Calculated properties

1. Hf1 S3 Se3 Zr2 [#146], -1% uniaxial strain along [11-20]: DFT (LDA) theoretical band-gap energy 0.45 eV
2. Pt2 Se6 Zr1 [#12]: TM harmonic mean of the directional hole effective masses 0.521 m0